First-principles data

When TbTl3 (Pm-3m) is calculated with DFT (PBEsol) (remark: not the ground state), the heat of formation is -0.3 eV per atom. As measured, it has a formation enthalpy of -34.08 kcal/mol, or -0.3695 eV/atom (AuCu3 type, 298 K, DTA). When BaMnZnF6 (P312) is calculated with r2SCAN meta-GGA, the unit-cell edge length a is 5.486 Å and the cell length c is 5.530 Å. When the (11-20) facet of AlCu3 (P3m1) (d_slab = 4.0 Å) is calculated with rev-vdW-DF2, the DOS within ~0.2 eV of EF is 0.492 states/eV per atom. We ran HSEsol on HfTiAl4 (F-43m) and found that its DOS within ~0.4 eV of EF is 0.254 states/eV per atom. We ran r2SCAN meta-GGA on the (11-20) facet of Y3C (R-3m) (d_slab = 7.1 Å) and found that its mean nearest-neighbour distance is 2.556 Å, its film thickness t from the outermost nuclear positions is 5.483 Å and its separation of the closest pair of atoms is 2.263 Å. We ran r2SCAN meta-GGA on CaAgO2 (C2/m) and found that its heat of formation is -1.8 eV per atom. When the (010) facet of IrMgP (P21/c) (d_slab = 10.3 Å) is calculated with DFT (PBEsol), the E_surf is 1.5 J m⁻². We ran DFT (PBEsol) on the Li_Mg defect in BiAg6Mg (P-6m2) (substitution level 1/6) and found that its DOS within ~0.4 eV of EF is 0.312 states/eV per atom. We ran BEEF-vdW on Fe2PtNi6 (C2/m) (remark: doubtful: it includes the strain energy of another functional's geometry) and found that its heat of formation is -0.1 eV per atom. When the (001) facet of K5HBr4 (I4/mmm) (d_slab = 16.0 Å) is calculated with DFT (PBEsol), the E_surf is 0.1 J m⁻². When the (110) facet of Al2RhNb (P4/mmm) (d_slab = 8.3 Å) is calculated with DFT (PBEsol), the workfunction is 4.4 eV. When Sn5Si4Ge (Cm) is calculated with SevenNet-0 (machine-learned potential), the heat of formation is 0.1 eV per atom.